Calculated properties

DD-RSH-CAM predicts that Bi_S in Ge4Se3S in P-1, triclinic (an ordered alloy) (remark: this charge state isn't settled) has a distance from the Bi atom to its nearest neighbour, Ge (charge +2) of 2.80 Å and a displacement of the Bi atom from the lattice site (charge +2) of 0.47 Å.